With DD-PBE0 on HSE06 geometries, we obtain for the V_{O}-Sc_{Hf} complex in baddeleyite-type hafnium(IV) oxide (charge 0, spin 1/2, on the O site with 3 Hf at a mean 2.08 Å, about C1 symmetry, nucleus: O with 2 Hf at 2.02 to 2.04 Å and 1 Sc at 2.12 Å, 3.65 Å from the atom with the most spin) a ¹⁷O Fermi contact term of -9.04 MHz, an A_dip(¹⁷O) (A∥ = A_iso + 2A_dip) of -2.41 MHz, a ¹⁷O quadrupolar coupling constant CQ of 0.83 MHz and a Voronoi spin population of the atom of 0.035 electrons.